Relaxed structures from a DFT study of Ti(N(CH3)2)3Cp adsorbed on Si-terminated C54-TiSi2(111) precovered with 17.6 Ti per nm²

They can include metastable forms and reference structures, such as a clean host or a free molecule. Learned potentials proposed many of the starting structures, and made any amorphous part.

A slab (C11H23N3Si64Ti65, net moment 1.2 μB), relaxed in rev-vdW-DF2 with the first 40 atoms held:
166
Lattice="13.9682 0 0 -5.9337 13.0041 0 0 0 30" pbc="T T F"
Si 10.981 0.555 6
Si 1.509 2.181 6
Si 6.006 3.806 6
Si 10.502 5.432 6
Si 1.03 7.057 6
Si 5.526 8.683 6
Si -3.946 10.308 6
Si 0.551 11.934 6
Si 8.08 1.548 6.934
Si -1.392 3.174 6.934
Si 3.104 4.799 6.934
Si 7.601 6.425 6.934
Si -1.871 8.05 6.934
Si 2.625 9.676 6.934
Si 7.122 11.301 6.934
Si -2.35 12.927 6.934
Ti 13.449 0.798 7.256
Ti 3.977 2.423 7.256
Ti 8.473 4.049 7.256
Ti -0.999 5.674 7.256
Ti 3.498 7.3 7.256
Ti 7.994 8.925 7.256
Ti -1.478 10.551 7.256
Ti 3.019 12.176 7.256
Ti 6.051 0.165 8.19
Ti 10.548 1.791 8.19
Ti 1.076 3.416 8.19
Ti 5.572 5.042 8.19
Ti 10.068 6.667 8.19
Ti 0.597 8.293 8.19
Ti 5.093 9.918 8.19
Ti -4.379 11.544 8.19
Si 1.948 1.04 8.512
Si 6.445 2.666 8.512
Si 10.941 4.291 8.512
Si 1.469 5.917 8.512
Si 5.965 7.542 8.512
Si -3.506 9.168 8.512
Si 0.99 10.793 8.512
Si 5.486 12.419 8.512
Si 8.502 0.403 9.43
Si 13.007 2.032 9.433
Si 3.52 3.658 9.429
Si 8.028 5.286 9.425
Si -1.441 6.915 9.43
Si 3.059 8.541 9.428
Si 7.554 10.162 9.439
Si -1.927 11.787 9.438
Si 4.339 1.245 9.716
Si 8.839 2.863 9.708
Si -0.635 4.496 9.717
Si 3.86 6.122 9.703
Si 8.35 7.757 9.716
Si -1.107 9.385 9.729
Si 3.395 11.001 9.717
Si 7.881 12.625 9.723
Si 10.88 0.669 10.719
Si 5.9 3.921 10.714
Si 10.409 5.555 10.731
Si 0.946 7.197 10.741
Si 5.458 8.811 10.729
Si 0.445 12.056 10.748
Si 1.377 2.319 10.769
Si -4.048 10.456 10.755
Ti 6.801 1.558 11.001
Ti 11.308 3.175 11.007
Ti 1.821 4.819 11.009
Ti 6.319 6.429 10.992
Ti -3.152 8.079 10.983
Ti 1.363 9.698 11.009
Ti 5.86 11.314 11.021
Ti -3.628 12.958 11.02
Ti 3.825 2.476 11.85
Ti 8.331 4.093 11.832
Ti -1.108 5.757 11.838
Ti 3.41 7.372 11.832
Ti 13.302 0.858 11.857
Ti 7.918 8.989 11.892
Ti -1.621 10.607 11.883
Ti 2.884 12.222 11.855
Si 9.342 1.687 12.336
Si 4.341 4.951 12.313
Si 8.779 6.559 12.318
Si 4.814 0.082 12.351
Si -0.582 8.248 12.372
Si 3.933 9.843 12.358
Si 8.355 11.473 12.392
Si -0.166 3.35 12.461
Si 10.647 4.572 13.244
Si 6.138 2.987 13.253
Si 1.218 6.227 13.284
Si 5.77 7.912 13.292
Si 0.709 11.094 13.321
Si 5.223 12.737 13.287
Si 1.598 1.435 13.359
Ti -2.806 7.142 13.403
Si -3.726 9.516 13.453
Ti 7.166 0.639 13.588
Ti 11.691 2.252 13.649
Ti 2.224 3.909 13.594
Ti 6.676 5.53 13.581
Ti 1.807 8.782 13.572
Ti -3.272 12.092 13.603
Ti 6.275 10.411 13.678
Ti 4.082 1.589 14.328
Ti 8.532 3.17 14.269
Ti 3.684 6.471 14.284
Ti 3.155 11.321 14.332
Ti 13.562 0.006 14.373
Ti -1.051 4.946 14.431
Ti 8.207 8.04 14.372
Ti -1.34 9.694 14.435
Ti 9.545 0.913 14.931
Ti 4.601 4.194 14.927
Ti 9.073 5.726 14.898
Ti -0.86 12.313 14.947
Ti -0.267 7.405 14.959
Ti 4.145 9.061 14.955
Ti 8.652 10.722 15.016
Ti 0.121 2.779 15.201
Ti 1.967 0.419 15.703
Ti 6.468 2.001 15.675
Ti 10.849 3.565 15.695
Ti 6.028 6.869 15.675
Ti 5.5 11.789 15.714
Ti 1.609 5.143 15.764
Ti -3.032 7.854 15.79
Ti 0.98 10.074 15.806
C -1.244 6.035 16.496
C -1.269 4.479 16.619
H 0.649 7.331 16.724
H -2.257 6.326 16.944
C 0.102 4.117 17.15
C -0.034 6.501 17.269
H -2.718 10.713 17.294
H 11.87 4.187 17.358
H 0.214 3.16 17.693
C 0.748 5.324 17.694
H -4.379 10.182 17.691
N -2.884 8.656 17.779
Ti -0.783 8.406 17.895
N 0.747 9.83 17.932
C -3.303 10.052 17.951
H 2.185 8.264 18.133
H -0.448 11.583 18.114
H 1.311 11.887 18.126
H 2.849 9.903 18.331
H 9.206 7.861 18.405
H 1.435 5.322 18.545
C 1.971 9.263 18.542
C 0.521 11.187 18.461
H 10.591 6.765 18.648
C 10.274 7.817 18.688
H -3.195 10.382 19.006
H 1.859 9.174 19.639
H 0.529 11.195 19.568
H -0.662 5.729 19.724
N -0.786 7.825 19.743
H -3.597 8.165 19.733
H -1.112 9.888 20.139
C -0.791 6.556 20.433
C -1.008 8.924 20.667
H -1.743 6.404 20.984
H 0.024 6.496 21.185
H -1.933 8.782 21.262
H -0.172 9.034 21.388

A slab (C11H23N3Si64Ti65, net moment 4.6 μB), relaxed in rev-vdW-DF2 with the first 40 atoms held:
166
Lattice="13.9682 0 0 -5.9337 13.0041 0 0 0 30" pbc="T T F"
Si 10.981 0.555 6
Si 1.509 2.181 6
Si 6.006 3.806 6
Si 10.502 5.432 6
Si 1.03 7.057 6
Si 5.526 8.683 6
Si -3.946 10.308 6
Si 0.551 11.934 6
Si 8.08 1.548 6.934
Si -1.392 3.174 6.934
Si 3.104 4.799 6.934
Si 7.601 6.425 6.934
Si -1.871 8.05 6.934
Si 2.625 9.676 6.934
Si 7.122 11.301 6.934
Si -2.35 12.927 6.934
Ti 13.449 0.798 7.256
Ti 3.977 2.423 7.256
Ti 8.473 4.049 7.256
Ti -0.999 5.674 7.256
Ti 3.498 7.3 7.256
Ti 7.994 8.925 7.256
Ti -1.478 10.551 7.256
Ti 3.019 12.176 7.256
Ti 6.051 0.165 8.19
Ti 10.548 1.791 8.19
Ti 1.076 3.416 8.19
Ti 5.572 5.042 8.19
Ti 10.068 6.667 8.19
Ti 0.597 8.293 8.19
Ti 5.093 9.918 8.19
Ti -4.379 11.544 8.19
Si 1.948 1.04 8.512
Si 6.445 2.666 8.512
Si 10.941 4.291 8.512
Si 1.469 5.917 8.512
Si 5.965 7.542 8.512
Si -3.506 9.168 8.512
Si 0.99 10.793 8.512
Si 5.486 12.419 8.512
Si 8.507 0.405 9.429
Si 13.002 2.035 9.429
Si 3.531 3.66 9.434
Si 8.029 5.285 9.431
Si -1.441 6.912 9.431
Si 3.052 8.532 9.436
Si 7.546 10.163 9.431
Si -1.926 11.788 9.433
Si 4.341 1.245 9.719
Si 8.841 2.869 9.713
Si -0.63 4.496 9.718
Si 3.863 6.122 9.727
Si 8.362 7.749 9.716
Si -1.109 9.377 9.724
Si 3.383 10.995 9.715
Si 7.885 12.625 9.717
Si 10.872 0.683 10.725
Si 1.417 2.304 10.735
Si 5.913 3.94 10.734
Si 10.416 5.554 10.719
Si 0.94 7.184 10.736
Si 5.425 8.81 10.741
Si -4.043 10.43 10.726
Si 0.445 12.06 10.747
Ti 6.801 1.563 10.997
Ti 11.306 3.184 11.014
Ti 1.836 4.813 11.017
Ti 6.326 6.445 11.003
Ti -3.139 8.061 11.006
Ti 1.354 9.691 11.015
Ti 5.844 11.317 11.006
Ti -3.615 12.937 11.023
Ti 13.308 0.86 11.846
Ti 8.368 4.116 11.84
Ti 2.891 12.246 11.845
Ti 3.865 2.492 11.859
Ti -1.112 5.741 11.851
Ti 3.373 7.355 11.874
Ti 7.858 8.98 11.853
Ti -1.617 10.612 11.868
Si 8.883 6.596 12.333
Si 8.376 11.454 12.343
Si 4.814 0.09 12.38
Si 9.332 1.722 12.371
Si -0.143 3.327 12.353
Si 4.383 4.959 12.396
Si -0.607 8.214 12.36
Si 3.867 9.832 12.352
Si 1.654 1.346 13.275
Si 6.218 2.998 13.283
Si 10.702 4.636 13.278
Si 1.242 6.26 13.318
Si 5.695 7.859 13.329
Si -3.77 9.498 13.282
Si 0.719 11.116 13.286
Si 5.193 12.761 13.27
Ti 7.178 0.649 13.544
Ti 6.756 5.529 13.549
Ti 11.691 2.275 13.642
Ti 2.228 3.895 13.602
Ti -2.735 7.17 13.615
Ti 1.755 8.779 13.633
Ti 6.215 10.412 13.597
Ti -3.242 12 13.671
Ti -0.848 4.842 14.316
Ti 8.14 8.068 14.321
Ti -1.336 9.716 14.349
Ti 3.141 11.336 14.316
Ti 7.597 12.947 14.296
Ti 3.985 1.569 14.36
Ti 8.645 3.236 14.375
Ti 3.633 6.442 14.419
Ti 0.123 2.545 14.942
Ti 9.126 5.829 14.938
Ti 8.581 10.666 14.938
Ti 9.531 0.931 14.967
Ti 4.754 4.163 15.028
Ti -0.369 7.437 14.961
Ti 4.144 9.06 14.97
Ti -0.782 12.329 14.993
Ti 1.845 0.266 15.697
Ti 11.058 3.66 15.702
Ti -3.484 8.527 15.692
Ti 1.041 10.109 15.7
Ti 5.498 11.804 15.673
Ti 6.44 2.057 15.784
Ti 1.527 5.278 15.79
Ti 5.978 6.745 15.779
H 8.398 2.25 16.011
H 3.258 2.224 16.319
C 4.352 2.19 16.605
C 4.999 0.948 17.082
H -1.438 12.967 17.138
C 5.055 3.358 17.182
Ti 4.165 5.224 17.785
N 2.064 5.374 17.827
N 5.56 6.779 17.865
H 4.177 8.391 17.901
H 5.894 8.891 17.888
C 6.054 1.351 17.973
C 6.129 2.755 17.972
H 7.219 5.458 18.047
H 2.061 7.489 17.974
H 1.834 3.272 18.096
H 7.617 7.176 18.301
C 5.181 8.138 18.281
H 0.345 4.219 18.36
H 6.726 0.671 18.495
H 6.873 3.323 18.53
C 1.442 4.22 18.504
C 6.849 6.401 18.484
C 1.636 6.616 18.493
H 0.534 6.721 18.475
H 5.173 8.249 19.383
H 3.988 2.627 19.497
H 1.654 4.241 19.588
H 6.748 6.258 19.575
H 1.953 6.63 19.555
N 4.272 4.718 19.688
C 4.159 3.39 20.265
H 4.376 6.726 20.364
H 5.08 3.11 20.82
C 4.349 5.699 20.753
H 3.323 3.341 20.993
H 3.477 5.628 21.436
H 5.252 5.553 21.385

A slab (C11H23N3Si64Ti65, net moment 3.3 μB), relaxed in rev-vdW-DF2 with the first 40 atoms held:
166
Lattice="13.9682 0 0 -5.9337 13.0041 0 0 0 30" pbc="T T F"
Si 10.981 0.555 6
Si 1.509 2.181 6
Si 6.006 3.806 6
Si 10.502 5.432 6
Si 1.03 7.057 6
Si 5.526 8.683 6
Si -3.946 10.308 6
Si 0.551 11.934 6
Si 8.08 1.548 6.934
Si -1.392 3.174 6.934
Si 3.104 4.799 6.934
Si 7.601 6.425 6.934
Si -1.871 8.05 6.934
Si 2.625 9.676 6.934
Si 7.122 11.301 6.934
Si -2.35 12.927 6.934
Ti 13.449 0.798 7.256
Ti 3.977 2.423 7.256
Ti 8.473 4.049 7.256
Ti -0.999 5.674 7.256
Ti 3.498 7.3 7.256
Ti 7.994 8.925 7.256
Ti -1.478 10.551 7.256
Ti 3.019 12.176 7.256
Ti 6.051 0.165 8.19
Ti 10.548 1.791 8.19
Ti 1.076 3.416 8.19
Ti 5.572 5.042 8.19
Ti 10.068 6.667 8.19
Ti 0.597 8.293 8.19
Ti 5.093 9.918 8.19
Ti -4.379 11.544 8.19
Si 1.948 1.04 8.512
Si 6.445 2.666 8.512
Si 10.941 4.291 8.512
Si 1.469 5.917 8.512
Si 5.965 7.542 8.512
Si -3.506 9.168 8.512
Si 0.99 10.793 8.512
Si 5.486 12.419 8.512
Si 8.504 0.406 9.431
Si 13.005 2.033 9.433
Si 3.53 3.658 9.433
Si 8.028 5.285 9.429
Si -1.442 6.914 9.43
Si 3.057 8.537 9.431
Si 7.549 10.158 9.434
Si -1.927 11.791 9.431
Si 4.339 1.246 9.716
Si 8.842 2.868 9.717
Si -0.632 4.495 9.718
Si 3.868 6.12 9.713
Si 8.358 7.749 9.721
Si -1.115 9.38 9.715
Si 3.388 11 9.718
Si 7.88 12.624 9.72
Si 10.884 0.672 10.727
Si 5.91 3.93 10.719
Si 10.406 5.556 10.735
Si 0.943 7.195 10.732
Si 5.441 8.803 10.729
Si -4.059 10.441 10.733
Si 0.445 12.062 10.748
Si 1.403 2.312 10.762
Ti 6.801 1.563 11.001
Ti 11.308 3.182 11.012
Ti 1.828 4.814 11.013
Ti 6.334 6.433 11.012
Ti -3.147 8.072 10.999
Ti 1.353 9.7 10.998
Ti 5.853 11.308 11.013
Ti -3.627 12.945 11.019
Ti 8.348 4.106 11.849
Ti -1.119 5.759 11.837
Ti 3.404 7.361 11.843
Ti 13.314 0.856 11.858
Ti 3.853 2.483 11.857
Ti 7.877 8.982 11.871
Ti -1.629 10.62 11.853
Ti 2.881 12.221 11.862
Si 9.331 1.69 12.337
Si 4.38 4.957 12.35
Si -0.621 8.25 12.332
Si 4.808 0.077 12.355
Si -0.146 3.346 12.411
Si 8.844 6.577 12.362
Si 3.906 9.841 12.354
Si 8.366 11.461 12.374
Si 1.651 1.388 13.337
Si 6.182 3.013 13.278
Si 10.691 4.6 13.285
Si 1.226 6.214 13.254
Si 5.727 7.881 13.296
Si -3.781 9.517 13.329
Si 0.7 11.101 13.329
Si 5.216 12.719 13.284
Ti -2.764 7.162 13.545
Ti 1.764 8.772 13.535
Ti 7.167 0.656 13.576
Ti 11.691 2.226 13.625
Ti 2.254 3.877 13.592
Ti 6.727 5.534 13.639
Ti 6.252 10.398 13.646
Ti -3.245 12.052 13.642
Ti 4.126 1.583 14.339
Ti 8.602 3.189 14.296
Ti 3.648 6.443 14.331
Ti 7.64 12.979 14.349
Ti -0.944 4.865 14.369
Ti 8.151 8.079 14.366
Ti -1.405 9.733 14.358
Ti 3.133 11.297 14.351
Ti -0.305 7.442 14.847
Ti 9.558 0.9 14.931
Ti 4.117 9.042 14.95
Ti 4.613 4.182 14.956
Ti 9.147 5.784 14.955
Ti 8.625 10.699 14.983
Ti -0.837 12.31 14.972
Ti 0.126 2.664 15.131
Ti 1.993 0.379 15.704
Ti 6.513 2.002 15.679
Ti 10.991 3.542 15.7
Ti 6 6.876 15.703
Ti 5.5 11.756 15.699
Ti 1.485 5.124 15.782
Ti -3.395 8.468 15.802
Ti 0.889 9.881 15.812
H -1.457 6.596 16.334
C -0.586 5.853 16.466
C -1.064 4.402 16.602
C 0.185 3.781 17.206
H 11.97 4.322 17.3
H 1.237 6.88 17.323
H -4.316 9.572 17.323
H 0.199 2.719 17.524
C 0.453 6.094 17.543
C 0.91 4.782 17.946
Ti -0.691 8.014 17.898
N -2.772 8.132 17.873
N 0.589 9.706 17.89
H -0.96 11.151 18.037
H 9.509 6.817 18.069
H 2.376 8.552 18.087
C -3.521 9.352 18.133
H -2.882 10.244 18.168
H 11.101 6.044 18.254
H 2.575 10.289 18.414
C 10.529 6.958 18.474
C 1.887 9.431 18.539
C -0.016 10.882 18.537
H 0.656 11.758 18.469
H 1.725 4.583 18.64
H -4.133 9.29 19.049
H 10.455 7.067 19.572
H 1.757 9.242 19.62
H -0.214 10.696 19.612
N -0.489 7.714 19.826
H 1.302 6.589 19.898
H -2.143 8.976 20.261
C 0.525 6.982 20.563
C -1.381 8.37 20.769
H 0.081 6.124 21.109
H 1.016 7.625 21.322
H -1.905 7.632 21.412
H -0.824 9.044 21.452

A slab (C11H23N3Si64Ti65, net moment 4.3 μB), relaxed in rev-vdW-DF2 with the first 40 atoms held:
166
Lattice="13.9682 0 0 -5.9337 13.0041 0 0 0 30" pbc="T T F"
Si 10.981 0.555 6
Si 1.509 2.181 6
Si 6.006 3.806 6
Si 10.502 5.432 6
Si 1.03 7.057 6
Si 5.526 8.683 6
Si -3.946 10.308 6
Si 0.551 11.934 6
Si 8.08 1.548 6.934
Si -1.392 3.174 6.934
Si 3.104 4.799 6.934
Si 7.601 6.425 6.934
Si -1.871 8.05 6.934
Si 2.625 9.676 6.934
Si 7.122 11.301 6.934
Si -2.35 12.927 6.934
Ti 13.449 0.798 7.256
Ti 3.977 2.423 7.256
Ti 8.473 4.049 7.256
Ti -0.999 5.674 7.256
Ti 3.498 7.3 7.256
Ti 7.994 8.925 7.256
Ti -1.478 10.551 7.256
Ti 3.019 12.176 7.256
Ti 6.051 0.165 8.19
Ti 10.548 1.791 8.19
Ti 1.076 3.416 8.19
Ti 5.572 5.042 8.19
Ti 10.068 6.667 8.19
Ti 0.597 8.293 8.19
Ti 5.093 9.918 8.19
Ti -4.379 11.544 8.19
Si 1.948 1.04 8.512
Si 6.445 2.666 8.512
Si 10.941 4.291 8.512
Si 1.469 5.917 8.512
Si 5.965 7.542 8.512
Si -3.506 9.168 8.512
Si 0.99 10.793 8.512
Si 5.486 12.419 8.512
Si 8.508 0.411 9.432
Si 13.001 2.038 9.433
Si 3.531 3.655 9.434
Si 8.031 5.278 9.434
Si -1.447 6.91 9.434
Si 3.05 8.536 9.43
Si 7.546 10.166 9.425
Si -1.922 11.789 9.429
Si 4.346 1.247 9.723
Si 8.837 2.874 9.723
Si -0.626 4.499 9.726
Si 3.855 6.118 9.713
Si 8.362 7.747 9.71
Si -1.112 9.371 9.716
Si 3.382 10.999 9.715
Si 7.883 12.627 9.716
Si 10.884 0.686 10.736
Si 1.411 2.305 10.732
Si 10.4 5.554 10.737
Si 0.937 7.173 10.736
Si 5.422 8.819 10.72
Si -4.038 10.433 10.719
Si 0.46 12.058 10.732
Si 5.919 3.936 10.763
Ti 6.81 1.564 11.014
Ti 11.3 3.193 11.018
Ti 1.843 4.808 11.022
Ti 6.317 6.449 10.972
Ti -3.149 8.059 11.013
Ti 1.349 9.682 11.008
Ti 5.846 11.319 11.005
Ti -3.62 12.941 11.006
Ti 7.859 8.993 11.837
Ti -1.602 10.615 11.849
Ti 13.329 0.863 11.852
Ti 3.85 2.477 11.868
Ti 8.358 4.098 11.877
Ti -1.143 5.726 11.868
Ti 3.384 7.36 11.857
Ti 2.904 12.24 11.853
Si 8.855 6.584 12.343
Si -0.626 8.198 12.344
Si 8.384 11.463 12.341
Si 4.841 0.084 12.355
Si 9.339 1.717 12.381
Si -0.131 3.337 12.362
Si 4.319 4.944 12.359
Si 3.875 9.827 12.354
Si 1.698 1.387 13.286
Si 1.195 6.233 13.281
Si 5.715 7.905 13.297
Si -3.743 9.527 13.266
Si 0.749 11.115 13.273
Si 5.242 12.767 13.283
Si 6.199 2.99 13.358
Si 10.645 4.638 13.375
Ti 6.682 5.559 13.466
Ti 7.22 0.626 13.582
Ti 11.68 2.291 13.59
Ti -2.766 7.164 13.636
Ti 1.746 8.765 13.621
Ti 6.248 10.422 13.605
Ti -3.225 12.05 13.61
Ti 2.222 3.893 13.676
Ti -0.876 4.817 14.348
Ti 3.612 6.458 14.318
Ti 8.179 8.129 14.274
Ti -1.314 9.706 14.312
Ti 3.177 11.318 14.324
Ti 7.673 12.963 14.319
Ti 4.119 1.586 14.351
Ti 8.566 3.186 14.468
Ti -0.841 12.287 14.94
Ti 9.605 0.924 14.967
Ti 0.094 2.548 14.95
Ti 4.693 4.234 15.006
Ti 8.985 5.822 15.004
Ti -0.369 7.426 14.951
Ti 4.144 9.049 14.968
Ti 8.646 10.708 14.952
Ti 1.995 0.39 15.694
Ti 1.478 5.256 15.699
Ti 6.097 6.729 15.725
Ti -3.443 8.536 15.672
Ti 1.029 10.126 15.692
Ti 5.553 11.739 15.681
Ti 6.55 1.777 15.827
Ti 10.935 3.541 15.836
H 7.672 4.582 16.25
H 11.824 2.145 17.105
H 5.123 4.132 17.191
C 5.683 5.096 17.198
C 7.162 5.16 17.242
H 9.061 0.423 17.496
C 7.482 6.509 17.647
Ti 8.446 3.435 17.678
N 7.313 1.618 17.773
C 5.191 6.291 17.844
H 8.483 6.9 17.818
N 10.525 3.721 17.861
C 11.437 2.598 18.081
H 4.149 6.497 18.076
C 6.279 7.163 18.052
H 1.719 12.541 18.105
C 8.185 0.506 18.168
H -2.025 5.256 18.3
H 10.236 5.75 18.376
H 5.476 2.476 18.454
H 6.22 8.173 18.453
H 5.586 0.706 18.637
H 10.974 1.735 18.588
H 12.34 2.901 18.634
C 10.931 4.929 18.601
C 6.161 1.649 18.698
H 8.551 0.627 19.207
N 8.204 3.755 19.62
H 6.479 4.986 19.645
H 6.496 1.793 19.74
H 10.917 4.755 19.69
H 9.822 2.469 20.127
C 7.19 4.514 20.329
C 9.026 3.062 20.597
H 7.651 5.313 20.949
H 6.617 3.869 21.029
H 8.422 2.369 21.222
H 9.509 3.771 21.303
